crystal & space group & case & functional & remark & result \\
\hline
AlI3(ads) → AlI2(ads) + I(ads) on Al-terminated Al3Ti(110), CH3-precovered at 8.6 nm⁻² & - & 1.4 nm² cell & r2SCAN+rVV10//rev-vdW-DF2 & the same calculation in rev-vdW-DF2 missed its lab check on clean surfaces' barriers; the layer has a lower arrangement that the search missed; the layer is metastable; only an estimate, as no saddle converged; it binds differently on the clean surface & transition-state energy relative to that on the clean surface, both referenced to the gas phase 4.53 eV \\
β-Si3N4(0001) with 6.0 NH2 and 6.0 NH per nm² & - & reaction N-H* + W(NtBu)2(NMe2)2 → N-W(NtBu)(NHtBu)(NMe2)2* (addition across a double bond), 1.50 nm² cell & HSE06-D3(BJ)//r2SCAN+rVV10 with a ωB97M-V cluster correction & not checked against measurements & activation energy from the adsorbed state 1.99 eV; saddle-point energy relative to the reactant asymptote 1.09 eV; reverse activation energy 1.15 eV; overall energy barrier (largest rise from any state to a subsequent one) 1.99 eV \\
single Ta atom adsorbed on Pt(111) at a biaxial strain of −1.5% & - & - & GGA-PBEsol & not checked against measurements & adatom migration barrier for hopping in the most favorable direction 0.178 eV \\
the reaction Ni(tmeda)(C2H5)Cl* + H* → Ni(tmeda)Cl* + C2H6* on Al-terminated NiAl(100) & - & tmeda: tetramethylethylenediamine & RPBE//rev-vdW-DF2 & this method puts whole depositions too far uphill; a bond is so stretched that an adsorbate may be little more than its pieces; a pose with a barely broken bond is lower & reaction energy with each species adsorbed separately -2.17 eV \\
amorphous Y2O3 & - & reaction Y-O + H2 → Y-H + H-O of one molecule with one Y-O bond, at one 2.29 Å bond picked as typical, with the attacked Y bonded to 6 O, and the leaving O to 4 Y at angles of 99°, 114° and 120° to the bond, in the product & r2SCAN+rVV10 & a learned potential made the glass; other bonds change too; the molecule splits at another bond first; the attacked bond doesn't fully break & Bader charge on the attacked Y atom 2.24 e; Bader charge on the leaving O atom -1.43 e; Bader charge on the attacking H atom of the molecule -0.67 e; Bader charge on the transferred H atom 0.60 e \\
sapphire (Al2O3) & - & pair made of Cl at the O position and Ga at the Al position (Cl_O–Ga_Al), charge +2, spin 1/2, about C1 symmetry, nucleus: O with 3 Al at 1.87 to 2.04 Å and 1 Ga at 2.11 Å, 2.64 Å from the atom with the most spin & HSE06 & the sign means little, as η is near 1 & eQV_zz/h at the ¹⁷O nucleus 1.99 MHz; EFG asymmetry parameter η 0.91 \\
GaAs & F-43m & B on Ga's site at the perfect screw dislocation, Burgers vector 1/2⟨110⟩, line along ⟨110⟩, core structure: glide set, reconstructed with a double period, one defect per 16.0 Å of line & HSE06 on r2SCAN geometries & not checked against measurements & most stable charge state at the dislocation core with the Fermi level at mid-gap 0.00 e; most stable charge state in the bulk with the Fermi level at mid-gap 0.00 e; Fermi level above the bulk VBM at which the defect at the core changes between charge states +2 and 0 0.25 eV; Fermi level above the bulk VBM at which the defect at the core changes between charge states 0 and -2 1.02 eV \\
α-cristobalite SiO2(101) with 4.9 single silanols per nm² & - & reaction O-ZrCl(OH)2* + H2O → O-Zr(OH)3* + HCl (co-reactant's ligand exchange; following O-H* + ZrCl4 → O-ZrCl3* + HCl and then O-ZrCl3* + H2O → O-ZrCl2(OH)* + HCl and then O-ZrCl2(OH)* + H2O → O-ZrCl(OH)2* + HCl; the grafted Zr is bonded to one O and one OH of the surface), 1.63 nm² cell & r2SCAN+rVV10 & not checked against measurements & E_ads before reaction (negative = bound) -0.81 eV; reaction energy from separated reactants to separated products 0.40 eV; ΔE (separated reactants → adsorbed products, before desorption) -0.01 eV; energy of desorption of the volatile reaction product 0.41 eV \\
pristine W(110) & - & O atom (bonded to C, and to 2 W of the surface) of intact adsorbed RuCpEt(CO)2, coverage 0.88 per nm² & r2SCAN ΔSCF on r2SCAN+rVV10 geometries & not checked against measurements & core-level O 1s binding-energy shift (relative to O bonded to C in gaseous RuCpEt(CO)2, after adding the adsorbate-free surface's work function) -2.41 eV; initial-state part of the O 1s shift (relative to O bonded to C in gaseous RuCpEt(CO)2, after adding the adsorbate-free surface's work function) 0.66 eV; final-state (screening) part of the O 1s shift (relative to O bonded to C in gaseous RuCpEt(CO)2, after adding the adsorbate-free surface's work function) -3.07 eV \\
gallium zinc oxide (amorphous, 5 Ga per 1 Zn) & - & O atom (bonded to 3 Ga at 1.85 to 2.02 Å), defect-free, quenched sample 8 & HSE06 on r2SCAN geometries & such values missed their lab check; a learned potential made the glass & ¹⁷O quadrupole coupling C_Q (eQV_zz/h) 4.80 MHz \\
substrate-free ZrO2 film with a thickness of 6 cation layers, cut parallel to the (111) plane of the polar Pca21 crystal & - & polar axis c, with 1 × (OH⁻ added on the positive face and H⁺ added on the negative face), doped with 2 La for Zr and 1 O vacancy per 46 Å² cell, dopants in the middle layers & PBEsol on r2SCAN+rVV10 geometries & not checked against measurements; the doped film is only metastable; sensitive to the arrangement of H; its sign can depend on which middle layer the dopants took & doping-induced shift of the vacuum level at the positive polar face relative to that at the negative polar face 0.28 eV \\
outward hydrogen transport at the (100)-oriented copper surface & - & the most weakly bound atom of an adsorbed layer of 15.4 H atoms/nm² (9 per cell), with the others left on the surface, from its most stable site 2.15 to 4.3 Å deep to that up to 2.15 Å deep & rev-vdW-DF2 & not checked against measurements; metastable, as a structure with another adatom moved lies lower; the saddle leads to a state with another adatom moved & ZPE-uncorrected overall barrier 0.23 eV; ZPE correction to E_a 0.05 eV; kinetic prefactor (300 °C) 7e+12 s⁻¹ \\
rutile GeO2 & P4_2/mnm & pair made of As at the Ge position and N at the O position (As_Ge–N_O), in its lowest form at each charge & r²SCAN & not checked against measurements & relaxation volume in charge state +1 with the Fermi level at the valence band maximum 1.2 Å^3; relaxation volume in charge state +1 with the Fermi level at the conduction band minimum 9.5 Å^3 \\
ZrN & Fm-3m & under a constant hydrostatic pressure of 8 GPa, in shear on (110) along [1-10], other stresses relaxed, stress and strain counted from the hydrostatic state & r²SCAN & - & length of the most stretched Zr–N bond at 0% shear strain 2.271 Å; length of the most stretched Zr–N bond at 1.4% shear strain 2.288 Å; length of the most stretched Zr–N bond at 3.5% shear strain 2.314 Å; length of the most stretched Zr–N bond at 7% shear strain 2.361 Å; length of the most stretched Zr–N bond at 10.5% shear strain 2.414 Å \\
tungsten 2-atom cluster on the bare buckled-dimer Si0.5Ge0.5(100) p(2×2) surface & - & lowest form found, including any reaction with the surface & HSE06+D3(BJ)//r2SCAN+rVV10 & the same calculation in r2SCAN+rVV10 missed its lab check; it reacts with the surface, and a lower structure may well be missing & cluster binding energy per atom with respect to atoms in vacuum (> 0 if bound) 5.80 eV \\
H2O(ad) → OH(ad) + H(ad) on Mo(110) with toluene precoverage 1.1 nm⁻² & - & 1.75 nm² cell & harmonic transition-state theory on rev-vdW-DF2 & this method missed its lab check on clean surfaces' barriers; any barrier to entering the layer is left out & log10 γ (reaction probability per gas-phase collision with the surface, no blocking by the layer, 300 °C) -0.2 \\